Simulation summary

We ran r²SCAN+rVV10 on the band of the umbrella of GeH3 bonded to Si (2 modes per cell) at the reacting site after the step Ge2H6(g) → GeH3* + GeH3* (at the two atoms of one dimer (bare Si and bare Si)) on otherwise hydrogen-saturated 2×1 silicon (001) surface (A$_{cell}$ = 2.4 nm²) (remark: the product may have lower forms) and found that its harmonic wavenumber (intensity-weighted mean) is 772 cm-1 and its harmonic wavenumber with D in place of H is 554 cm-1.
We ran DFT (PBEsol) on the band of the C-H stretch of CH bonded to two C (5 modes per cell) at the reacting site after the step O-H* + SiPh(OMe)3 → O-SiPh(OMe)2* + MeOH on α-cristobalite SiO$_{2}$(101) surface with 4.9 single silanol groups per nm² (A$_{cell}$ = 1.6 nm²) (remark: such values missed their lab check in r2SCAN+rVV10; the product may have lower forms) and found that its harmonic wavenumber (intensity-weighted mean) is 3090 cm-1.
We ran RPBE at r²SCAN's lattice on C replacing O in α-Al$_{2}$O$_{3}$ (charge +2, C1 symmetry, local vibrational mode: the only one) (remark: its lab check passed, but had no case like this; may lie within the host's longitudinal optical band) and found that its harmonic wavenumber is 899 cm-1.
We ran RPBE at r²SCAN's lattice on C on Si's site next to Hf on Si's site in β-Si3N4 (P63/m) (charge -3, C1 symmetry, local vibrational mode: the 2nd highest of 2 found about its light atoms) (remark: the defect has a further local mode, which wasn't calculated; may lie within the host's longitudinal optical band) and found that its harmonic wavenumber is 1127 cm-1.